formula, space group, system, theory, remark, result
SiI2CH3* on the Si-terminated hexagonal MoSi2(10-11) surface, -, -, RPBE//rev-vdW-DF2, the same calculation in rev-vdW-DF2 missed its lab check; the surface itself rearranges, "E_form using CH4, SiH4, HI and H2 gases as references -0.91 eV"
reaction Nb(N(CH3)2)5(g) + 2 SiH4(g) → NbSi2(s) + 5 HCN(g) + 13/2 H2(g) + 5 CH4(g), -, -, rev-vdW-DF2, "this method missed its lab check, putting depositions too far uphill", electronic energy of reaction 5.05 eV; Gibbs free energy change at 200 °C for gaseous reactants and products each at 1 bar -5.27 eV; Gibbs free energy change at 300 °C for gaseous reactants and products each at 1 bar -7.13 eV; Gibbs free energy change at 400 °C for gaseous reactants and products each at 1 bar -9.00 eV
gaseous HfI⁻, -, "triplet, anion of: hafnium monoiodide", B2GP-PLYP-D3(BJ)//ωB97X-D3(BJ), "the singlet is spin-contaminated, so the true gap is probably about twice this", "singlet–triplet splitting ΔE_ST (singlet minus triplet, no ZPE) 0.20 eV"
an α-In2Se3-type monolayer of In2S3, -, "uniform polarization reversal at fixed lattice, starting with the fourfold metal below and sixfold above, s is the path length over all atoms", r²SCAN+rVV10, not checked against measurements, voltage of the top-side vacuum with respect to the bottom-side vacuum at a path length s of 0.39 Å -1.60 V; voltage of the top-side vacuum with respect to the bottom-side vacuum at a path length s of 0.83 Å -1.45 V; voltage of the top-side vacuum with respect to the bottom-side vacuum at a path length s of 1.35 Å -1.14 V; voltage of the top-side vacuum with respect to the bottom-side vacuum at a path length s of 1.73 Å -0.79 V; voltage of the top-side vacuum with respect to the bottom-side vacuum at a path length s of 2.15 Å -0.38 V; voltage of the top-side vacuum with respect to the bottom-side vacuum at a path length s of 2.63 Å 0.16 V
In2O3 in the amorphous state, -, "O atom (bonded to 4 In at 2.06 to 2.41 Å), defect-free, quenched sample 1", r²SCAN, such values missed their lab check; a learned potential made the glass, ¹⁷O QCC (C_Q) -1.76 MHz; η (EFG) 0.71
Ta(NH3)F2 adsorbed on the nitrogen-terminated (10-11) face of epsilon-phase TaN, -, -, optB88-vdW//rev-vdW-DF2, the same calculation in rev-vdW-DF2 missed its lab check, "formation energy taking Ta(s), HF(g), NH3(g) and H2(g) as the reference states -5.16 eV"
the gas-phase reaction GeF2Cl2 → GeF2Cl + Cl, -, -, a collision-limit estimate on ωB97M(2)//PBE0-D3(BJ), not checked against measurements, log10 of an upper bound on the high-pressure rate constant in s⁻¹ at 200 °C -25.3; log10 of an upper bound on the high-pressure rate constant in s⁻¹ at 300 °C -17.8; log10 of an upper bound on the high-pressure rate constant in s⁻¹ at 400 °C -12.6
InGaZnO4, P2/m, "Al on Ga's site next to Mg on Zn's site, Ga and Zn ordered in rows, charge 0, atom: Mg with 5 O at 1.97 to 2.20 Å, part of the defect", r²SCAN ΔSCF, "such values missed their lab check, which had only other elements; the frozen core may make Mg's shifts 10 to 20% too large", Mg 2p core-level binding energy shift relative to substitutional Mg on the Zn site in charge state 0 0.03 eV; initial-state Mg 2p binding-energy shift with respect to the Mg_Zn defect with charge 0 0.02 eV; Mg 2p XPS shift due to final-state effects (referenced to magnesium substituting for zinc in the 0 charge state) 0.01 eV
Zn atom inserted into amorphous Al2SiO5, -, Fermi level at mid-gap, HSE06 on r²SCAN geometries, not checked against measurements; a learned potential made the glass, lowest-energy charge state 2 e
polar orthorhombic (Pca21) ZrO2 with Y on 6.25% of the cation sites and compensating vacancies on 1.56% of the O sites, -, "(001) film at +1% biaxial strain, one quasi-random Zr30Y2O63 cell, uniform polarization reversal with oxygen crossing the cation planes, through Pbcm", r²SCAN, the same calculation in r2SCAN+rVV10 missed its lab check; real films switch at far lower fields, "intrinsic coercive field for forward switching, from the steepest slope of the energy path 15.7 MV/cm; intrinsic coercive field from the maximum slope of the switching path, backward 15.3 MV/cm"
formation of a rearranged SnI2⁺ ion via e⁻ + SnBrI2 → SnI2⁺ + Br + 2e⁻ in the gas phase, -, -, B2GP-PLYP-D3(BJ)//ωB97X-D3(BJ), not checked against measurements, thermodynamic threshold (T = 0 K) 10.21 eV
pristine (001) facet of C54-type TiSi2, -, "C atom (bonded to 3 H and S) of intact adsorbed MeSH, coverage 0.64 per nm²", r²SCAN ΔSCF on r²SCAN+rVV10 geometries, "its lab check passed, but had no case like this; the thin slab distorts; the surface is metastable, as it has a lower form", carbon 1s electron binding energy below the Fermi level after calibration against a single experimental peak 285.69 eV
α-quartz SiO2, P3221, "Al on Si's site, charge +1, spin 1, about C2 symmetry, nucleus: O with 2 Si at 1.59 to 1.64 Å, 2.55 Å from the atom with the most spin, mean of 2 alike", PBEsol on HSE06 geometries, "HSE06, which gave the structure, may spread the hole too far", a_iso(¹⁷O) -0.64 MHz; ¹⁷O axial hyperfine parameter b with A∥ = a + 2b -6.00 MHz; ¹⁷O quadrupole coupling constant -4.72 MHz; site spin magnetisation (Voronoi-cell integration) 0.072 electrons
CHClI + H channel of gas-phase CH2ClI dissociation, -, -, PBE0-D3(BJ)//ωB97X-D3(BJ), not checked against measurements, D_0 3.90 eV
cubic aluminium, "Fm-3m, no. 225", "O interstitial defect (O(i)), most stable site, O next to 4 Al, O taken from O2 gas", PBEsol on rescaled r²SCAN geometries, the same calculation in r2SCAN missed its lab check on heats of solution, E_sol (no ZPE) -3.47 eV; ZPE-corrected solution energy (ZPE from r2SCAN) -3.43 eV
"Si(111), with one H on each top Si atom, then modified (H replaced by F: 0.9 per nm²)", -, "recoil ejection of SiF from the surface, kick along the outward normal to the group SiF as a whole, which has 3 Si-Si bonds to the surface and whose Si lies 1.63 Å below the highest atom, 1.15 nm² cell at 0 K, one trajectory after a recoil of 8.119 eV", r²SCAN molecular dynamics, -, force on the SiF group directed back towards the surface at 119.8 fs 0.24 eV/Å
polar orthorhombic (Pca21) HfO2 with Ba on 3.12% of the cation sites and compensating vacancies on 1.56% of the O sites, -, "clamped to the polar phase's (001) plane at +2% biaxial strain, in its own lowest orientation, one quasi-random Hf31BaO63 cell", HSE06 on r²SCAN+rVV10 geometries, not checked against measurements, theoretical band-gap energy (counting any defect levels) 5.59 eV
amorphous In-Zn-O with In:Zn = 5:1, -, "In atom (bonded to 5 O and 1 H; to 5 O without the defect; 2.10 Å from the defect) at interstitial H (charge -1; as H on metal; nearest metals In at 1.9 Å, In at 1.9 Å, In at 2.1 Å, In at 3.0 Å and In at 3.2 Å)", LAK on r²SCAN geometries, "such values missed their lab check, which had only other elements; a learned potential made the glass; usually not the lowest form at this charge", C_Q (e²qQ/h) of ¹¹⁵In 179 MHz
Ru3(CO)12/N2O thermal ALD process for Ru on Ru(0001), -, "doses: 10 Pa for 2 s then 100 Pa for 10 s, with 5 s purges", a mean-field microkinetic model on rev-vdW-DF2 (worse than guessing on published processes), "this model missed its lab check; the model has no sink for the precursor's carbon, so any that stays limits growth; unlimited, CVD-like growth from an endless supply of gas, with solid C favoured", net areal density of Ru atoms added per cycle at 100 °C 2.3 atoms/nm²; net areal density of Ru atoms added per cycle at 200 °C 1200 atoms/nm²; net areal density of Ru atoms added per cycle at 300 °C 160000 atoms/nm²; net areal density of Ru atoms added per cycle at 400 °C 140000 atoms/nm²
B(NH2)(g) + e⁻ → B(g) + NH2⁻(g), -, -, ωB97M-V//ωB97X-D3(BJ), not checked against measurements, thermodynamic threshold (T = 0 K) 5.03 eV
CH3N* → CH2N* + H* on the Al-terminated Al3Ti(110) surface, -, -, RPBE//rev-vdW-DF2, not checked against measurements, ΔE_r (each adsorbed species calculated separately) 0.72 eV
amorphous oxide with a metal composition of In:Ga:Zn = 2:1:1, -, "Zn atom (neighbours O at 1.92, 1.94, 1.96 and 2.12 Å; H at 1.73 Å; nearest metal In at 2.93 Å; 1.73 Å from the defect) at interstitial H (charge 0; as H on metal; nearest metals Zn at 1.7 Å, In at 2.5 Å, Ga at 2.6 Å, In at 2.7 Å and In at 2.7 Å)", r²SCAN, a learned potential made the glass; this form is never the stable one in HSE06, local s spin magnetization inside the PAW sphere -0.016 electrons; atomic p spin population (PAW sphere) -0.009 electrons; l = 2 spin population in the atom's PAW augmentation sphere 0.107 electrons
antiparallel BL PtSe2 in the AbC AcB → AbC BaC sliding transition, -, "at +4% biaxial strain, sites lettered from the bottom, anions in capitals", r²SCAN+rVV10, not checked against measurements, "in-plane lattice constant held at that of the equally strained single layer 3.835 angstrom; change in the electrostatic potential jump, upper minus lower vacuum -165.2 mV; reversible 2D polarisation P_⊥ (half the absolute change in perpendicular dipole moment per unit area) 0.731 pC/m; energy per unit area required to separate the layers 21.37 meV/Å²; interlayer slip barrier 31.25 meV per unit cell; sliding barrier per area ΔE/A 2.454 meV/Å²"
isolated Co adatom on Co(0001) with 0.25 ML of Ta substituted into the surface layer, -, -, RPBE, the same calculation in r2SCAN+rVV10 missed its lab check on metal adatoms; the added element's arrangement is assumed, "E_ads (vs. isolated atom, negative = bound) -3.936 eV"